H-decorated B_Si near the (001) Si–Si<sub>3</sub>N<sub>4</sub> interface, 9.3 Å from interface 1 on the Si side
functional: HSE06
remark: one site in one model; not checked against measurements
H binding energy for a Fermi level at the top of the Si valence band, measured from interstitial H lying 8.5 Å into the Si (positive means bound): 0.92 eV
binding energy E<sub>b</sub> vs. H_i located 8.5 Å into the Si (E<sub>F</sub> at mid-gap of Si, positive = bound): 0.92 eV
E<sub>b</sub> (relative to H_i at 8.5 Å depth in Si, E<sub>F</sub> = E<sub>C</sub> of Si, positive if bound): 0.38 eV